Calculated properties

When a Ta atom occupying a Hf lattice site ($\mathrm{Ta_{Hf}}$) in 1T-hafnium disulphide (P$\bar{3}$m1) is calculated with HSE06, the Ta–S nearest-neighbour bond length for charge +1 is 2.45 Å, the Ta dopant offset from the lattice site at q = +1 is 0.01 Å, the Ta–S nearest-neighbour bond length for charge 0 is 2.46 Å, the Ta dopant offset from the lattice site at q = 0 is 0.00 Å, the Ta–S nearest-neighbour bond length for charge -1 is 2.50 Å and the Ta dopant offset from the lattice site at q = -1 is 0.00 Å.